DFT results

| crystal | space group | functional | remark | E_form [eV/atom] |
|---|---|---|---|---|
| Ba4Zn6TlGaSn8 | I-42m | SOGGA11 | - | -0.53 |
| LaPd4In2 | I4/mmm | MACE-MPA-0 (machine-learned potential) | - | -0.69 |
| Zr2MoCu | P4/mmm | DFT-PBEsol | - | -0.11 |
| Hf3TaFe4 | P4/mmm | DFT-r2SCAN | - | -0.10 |
| HfTaW2Si2 | Fmm2 | DFT-PBEsol | - | -0.42 |
| Cs2CuAuCl2Br4 | I4/mmm | r2SCAN+D3(BJ)+SOC | - | -1.30 |
| Co6CuAg2Al6 | Fmmm | DFT-r2SCAN | doubtful: it includes the strain energy of another functional's geometry | -0.19 |
| CoPt2Cu4 | Immm | r2SCAN+rVV10 | doubtful: it includes the strain energy of another functional's geometry | -0.06 |